Computed values

- NaAsF4 in P21/c: r2SCAN+rVV10 field gradient Vzz (Na) 0.65 ×10²¹ V/m², field gradient's asymmetry (Na) 0.67, quadrupole coupling size (Na) 1.63 MHz, highest NQR line (Na) 0.873 MHz, field gradient Vzz (As) -22.7 ×10²¹ V/m², field gradient's asymmetry (As) 0.28